TbYGeBr2 (P3m1) by r2SCAN+rVV10 (remark: 4f levels left out) -> hull distance 0.0 meV per atom, ρ 5.53 g/cm³
SrEu(OH)$_2$Br$_2$ (Cm) by r2SCAN meta-GGA -> local magnetic moment on Eu 6.73 μ_B